Calculated properties

Y2ZrN3 (P-3m1, trigonal) / DFT-LDA / formation energy from the elements -2.16 eV atom⁻¹
Mg3Te2S (Cc, monoclinic) / DFT (PBEsol) (remark: without LO-TO splitting) / top zone-centre optical mode 317 cm⁻¹